Calculated properties

According to DFT (r2SCAN), cubic SrTiO3 (Pm-3m) with Mo on 6.25% of the Ti sites (1.0×10²¹ cm⁻³) (periodic array of neutral dopants, at the undoped r2SCAN lattice, site symmetry m-3m, no spin-orbit coupling) (remark: not checked against measurements; another form is close in energy, and other methods may prefer it; its carriers are neither clearly free nor bound) has a calculated mean energy of the majority-spin Mo d level in the gap (above the valence band edge) of 2.11 eV, a calculated bottom of the majority-spin Mo d level in the gap (above the valence band edge) of 1.84 eV, a calculated top of the majority-spin Mo d level in the gap (above the valence band edge) of 2.32 eV, a filling of the majority-spin Mo d level in the gap of 63 % and a share on Mo of the majority-spin Mo d level in the gap of 53 %. According to DFT (r2SCAN), sodium-doped ZnTe (F-43m) with a dopant concentration of 2.8×10²⁰ atoms/cm³ (1.56% of the zinc replaced) (periodically repeated neutral impurities, r2SCAN+rVV10 lattice of the pure host) (remark: the same calculation in HSE06 missed its lab check) has a change from spin-orbit coupling in the optical effective mass (undoped host with as many holes in rigid bands) of 6 %. According to a mean-field microkinetic model on RPBE//rev-vdW-DF2 (worse than guessing on published processes), thermal ALD of Ni₂Al₃ on Al-terminated Ni₂Al₃(101̄1) using Ni(CH₂CHCH₂)₂, Al(CH₃)₃ and H₂ in sequence (doses: 10 Pa for 2 s then 100 Pa for 10 s then 100 Pa for 10 s, with 5 s purges) (remark: this model missed its lab check; growth from the precursor alone may be false; the precursor already loosens a ligand as it lands; the model has no sink for the precursor's carbon, so any that stays limits growth; no growth of Ni2Al3, with solid C favoured; that may be false, as this functional puts deposition too far uphill; the co-reactant alone keeps depositing its own metal; not yet steady; a gap in growth may be false, as a full layer can jam in the model) has a net Al growth per cycle (300 °C) of 0.042 atoms/nm² and a net Ni growth per cycle (300 °C) of 0.012 atoms/nm². At the r2SCAN+rVV10 on rescaled r2SCAN geometries level, C in an interstitial position in VSi₂ (space group No. 180) (lowest-energy site, C coordinated by 4 Si and 4 V, C referenced to diamond) (remark: not checked against measurements) shows a solution energy (without zero-point energy) of 2.75 eV. At the G0W0@ωB97X-D3(BJ)//ωB97X-D3(BJ) level, gaseous Al(OiPr) (name: isopropoxoaluminium) (remark: not checked against measurements) shows a binding energy of occupied level 8 (counted from the highest, with levels of like energy grouped) of 16.8 eV, a binding energy of occupied level 9 (counted from the highest, with levels of like energy grouped) of 19.7 eV, a binding energy of occupied level 10 (counted from the highest, with levels of like energy grouped) of 22.6 eV, a binding energy of occupied level 11 (counted from the highest, with levels of like energy grouped) of 24.6 eV and a binding energy of occupied level 12 (counted from the highest, with levels of like energy grouped) of 30.3 eV. At the HSE06 ΔSCF on r2SCAN geometries level, a Zn atom (neighbours O at 1.94, 1.96 and 1.97 Å; H at 1.63 Å; nearest metal Zn at 2.73 Å; 1.63 Å from the defect) at interstitial H (charge -1; as H on metal; nearest metals Zn at 1.6 Å, Zn at 1.6 Å, Zn at 2.6 Å, Zn at 2.7 Å and Zn at 2.9 Å) in amorphous oxide of In and Zn in the atomic ratio 1:5 (remark: not checked against measurements; a learned potential made the glass; the structure isn't a minimum in HSE06; usually not the lowest form at this charge; includes a lasting rearrangement of the glass; without the cell's charged background, about 0.2 eV higher per unit of positive charge) shows a core-level Zn 2p binding-energy shift (relative to its element's mean in the defect-free film) of -0.04 eV. At the HSE06-D3(BJ)//r2SCAN+rVV10 level, the reaction O-H* + InEt3 → O-InEt2* + C2H6 (first ligand exchange) on α-cristobalite SiO₂(101) with a single-silanol density of 4.9 nm⁻² (lateral cell size 1.63 nm²) shows a lowest unoccupied level of the slab (after the step, with any gaseous product gone, relative to vacuum) of -1.20 eV. At the DFT (r2SCAN) level, Si_2O≡Si dangling bond near the Si(001)/HfSiO₄ interface (0.7 Å into the Si from interface 1, the upper (001) face of Si against HfSiO4, total charge 0, reaction: Si• + H2O → Si-OH + H) (remark: one path at one site in one model; the released atom ends up bonded, not free; more than one step, with one saddle converged; not checked against measurements) shows a reverse barrier of 1.02 eV. At the rev-vdW-DF2 level, NiCl2 adsorbed on Ni/Si-terminated NiSi(111) precovered with 6.9 Cl per nm² (1.16 nm² cell) (remark: this method missed its lab check on clean surfaces; the layer rearranges into a higher form than its reference, and a lower one may exist) shows an adsorption energy (negative if bound) of -2.49 eV. According to PW6B95-D3(BJ)//ωB97X-D3(BJ), the reactant complex of the gas-phase oxidative addition RhCp + PH3 → RhH(PH2)Cp (triplet) (remark: not checked against measurements) has an enthalpy at 298 K relative to the separated reactants of -145.5 kJ/mol. At the r2SCAN+rVV10 level, a Ti atom (in Cl3Ti; bonded to 3 Cl, and to 4 W of the surface) of the adsorbed product of the step TiCl4 → TiCl3* + Cl* on clean W(110) surface (θ = 0.88 nm⁻²) (remark: the product may have lower forms) shows a shortest bond length Ti-Cl of 2.22 Å, a longest bond length Ti-Cl of 2.34 Å, a shortest bond length Ti-W (to the surface) of 2.64 Å, a longest bond length Ti-W (to the surface) of 3.27 Å and a height above the adsorbate-free surface's top heavy atom of 2.3 Å. At the r2SCAN+rVV10 level, W at the Hf site near the interface of a-HfO₂ on ML WSe₂ (5-coordinated site (all O) in amorphous HfO₂, 1.8 Å away from interface 1) (remark: one site in one model; shallow levels aren't counted; includes a wider rearrangement of the stack) shows a stable charge with the Fermi level at the VBM of monolayer WSe2 of 2 e and a stable charge with the Fermi level at the CBM of monolayer WSe2 of -1 e. According to hybrid DFT (HSE06), a complex of antisite N on the O sublattice and antisite N on the O sublattice in sinoite (Si₂N₂O) (most stable geometry for each charge state) (remark: the supercell may bias an open shell's anisotropy; not checked against measurements) has a transition level above the valence band top at a hydrostatic volume change of -1.5% (+1/0) of 1.795 eV, a transition level above the valence band top at a hydrostatic volume change of +1.5% (+1/0) of 1.769 eV, a transition level above the valence band top at -2% biaxial strain in the (001) plane (+1/0) of 1.892 eV, a transition level above the valence band top at +2% biaxial strain in the (001) plane (+1/0) of 1.785 eV, a transition level above the valence band top at -1% strain under uniaxial stress along [100] (+1/0) of 1.812 eV and a transition level above the valence band top at +1% strain under uniaxial stress along [100] (+1/0) of 1.740 eV. At the binary-encounter-Bethe (BEB) theory on G0W0 levels//ωB97X-D3(BJ) level, gaseous Sc(OH)3 (name: trihydroxoscandium) (remark: not checked against measurements) shows a total electron-impact ionization cross section at 100 eV of 10.2 Å², a total electron-impact ionization cross section at 200 eV of 8.61 Å², a total electron-impact ionization cross section at 500 eV of 5.33 Å² and a total electron-impact ionization cross section at 1000 eV of 3.30 Å². According to harmonic transition-state theory on RPBE//rev-vdW-DF2, the elementary step RhCl(CO)₂* → Rh(CO)₂* + Cl* on C₂H₅-covered Rh(111) with 5.0 preadsorbed C₂H₅ per nm² (lateral cell area: 1.01 nm²) (remark: may be too fast, as any rise to the separated fragments isn't counted) has a log10 of the reaction probability per collision from the gas (300 °C, if the layer doesn't block it) of -7.6. According to DFT (r2SCAN), the 180° ferroelectric domain wall parallel to (100) in the polar orthorhombic (Pca2_1) phase of HfO₂ (tetragonal distortion pattern preserved, polar layers offset by half a unit cell, strain perpendicular to the polar axis of 0% along a and -1.5% along b) (remark: not checked against measurements; the functionals may have ended in unlike forms of the wall) has a wall energy of 458.2 mJ/m².